Computed values

- initially clean Cu(111) surface with H at a coverage of 18.2 × 10¹⁴ cm⁻², recoil ejection of CuH from the surface, outward normal recoil on the CuH moiety as a whole, bridging ligands shared with neighbours included, surface coordination 9 Cu-Cu/2 Cu-H/2 H-Cu, Cu 0.85 Å down from the highest atom, 0.66 nm² surface cell, 0 K: r2SCAN mean Bader charge on the bonded Cu neighbors before the kick 0.16 e, mean Bader charge on the bonded H neighbors before the kick -0.23 e
- B4 zinc monoxide, nearest-neighbor Na$_{Zn}$–Ag$_{Zn}$ pair, charge 0, spin 1, about Cs symmetry, nucleus: O with 3 Zn at 1.96 to 1.97 Å and 1 Ag at 2.13 Å, 2.13 Å from the atom with the most spin: HSE06 PAW-sphere p spin population of the atom 0.071 electrons
- a-GaZnO (Ga:Zn = 1:1), Ga atom (bonded to 4 O; to 5 O without the defect; 2.02 Å from the defect) at an O vacancy (charge +2; the missing O was bonded to 2 Ga and 2 Zn; nearest metals Ga at 1.8 Å, Ga at 2.0 Å, Zn at 2.1 Å, Zn at 2.6 Å and Zn at 3.4 Å): r2SCAN (remark: not checked against measurements; a learned potential made the glass; without the cell's charged background, about 0.2 eV higher per unit of positive charge; with the core hole its sign may differ) initial-state ΔBE(Ga 1s) vs. the Ga mean in the defect-free film 0.33 eV, initial-state ΔBE(Ga 1s) vs. the same atom without the defect 0.47 eV
- mono-F-terminated Ge(110), one F per top-layer Ge, etch step (*Ge)(*GeF)GeF2 + F(g) → (*GeF)GeF3 + *Ge• (F• breaking the Ge-Ge back bond; once the site has reacted with 1 F2), lateral cell area of 1.36 nm²: r²SCAN+rVV10 (remark: not checked against measurements) reaction energy relative to the separated reactants -3.50 eV, ΔE (separated reactants → product, best site) -3.64 eV
- monoclinic hafnium dioxide in No. 14, nearest-neighbor La$_{Hf}$–C$_{O}$ pair, charge +2, spin 1/2, on the O site with 3 Hf at a mean 2.08 Å, about C1 symmetry, nucleus: O with 1 C at 1.42 Å and 3 Hf at 2.21 to 2.34 Å, 1.42 Å from the atom with the most spin: r²SCAN on HSE06 geometries ¹⁷O NQCC -7.72 MHz, atomic spin population (Voronoi partitioning) 0.083 electrons
- the aqueous cleavage of the Si-Si bond of SiH3-SiH3 (a cluster model of silicon) by HF, 4 further explicit waters, etchant at 1 mol/L, associative path: LC-ωPBE-D3(BJ)/SMD//B3LYP-D4 (remark: this method missed its lab check; the change with temperature is unreliable; a structure keeps a stray imaginary mode) log10 of the Eyring rate constant per bond (s⁻¹) at 80 °C and 1 M etchant -5.0
- the reaction Cu(P(CH3)3)(acac)* → Cu(CH3C(O)CHC(CH2)O)(P(CH3)3)* + H* on Al-terminated θ-CuAl2(001) precovered with 5.5 C2H5 per nm², 1.83 nm² cell, acac: acetylacetonate: optB88-vdW//rev-vdW-DF2 (remark: the same calculation in rev-vdW-DF2 missed its lab check on clean surfaces' barriers; the surface itself rearranges; the layer rearranges into a higher form than its reference, and a lower one may exist) transition-state energy referenced to the vapour-phase reactant 0.51 eV
- a-GaZnO (Ga:Zn = 2:1), O atom (bonded to 2 Ga and 1 Zn at 1.88 to 1.93 Å), quenched sample no. 7, free of defects: HSE06 on r²SCAN geometries (remark: such values missed their lab check; a learned potential made the glass) C_Q(¹⁷O) 5.90 MHz
- the reaction CH3CH(CH3)OH* → CH3C(CH3)OH* + H* on Mo(110) precovered with 2.3 (EtCp) per nm², 1.75 nm² cell: rev-vdW-DF2 (remark: this method missed its lab check on clean surfaces' barriers; the clean surface's cell may differ in width) transition-state destabilization relative to the clean surface, both energies referenced to the gas (positive = less stable) 0.79 eV
- bare (001) face of GaAs with the β-type centered (4×4) reconstruction, reaction Sb(CH3)3(g) → Sb(CH3)2* + CH3* (dissociative adsorption) at the two atoms of one dimer (bare As and bare As), at the center dimer of a dimer block, 1.28 nm² supercell: HSE06-D3(BJ)//r²SCAN+rVV10 (remark: r2SCAN+rVV10 missed its lab check on barriers; one fragment hasn't reached its own site; other bonds change too) E$_{a}$,rev 1.72 eV
- GeS$_{2}$ glass, reaction Ge-S + H2 → Ge-H + H-S of one molecule with one Ge-S bond, reacted state of a reactive Ge–S bond of 2.14 Å, one chosen for a low product, attacked Ge bound to 3 S, leaving S bound to 2 Ge, angle 104° to the bond: r²SCAN+rVV10 (remark: a learned potential made the glass; the attacked bond doesn't fully break) Bader atomic charge Q of the attacked germanium centre 1.36 e, Bader charge q(S) of the leaving atom -0.37 e, Bader effective charge of the attacking H atom from the molecule -0.21 e, atoms-in-molecules (AIM) net charge of the transferred hydrogen 0.11 e
- RuSi (ruthenium monosilicide) in No. 221, vacancy-mediated migration of germanium, replacing silicon, with a silicon-site vacancy as its partner: r2SCAN (remark: not checked against measurements) E$_{b}$(solute–vacancy), with E$_{b}$ > 0 for attraction 0.09 eV